crystal & symmetry & functional & longitudinal sound velocity [km/s] & transverse speed of sound [km/s] & Debye temperature (Θ_D) [K] \\
\hline
NiTa2O6 & P42/mnm & r2SCAN & 6.35 & 3.38 & 490 \\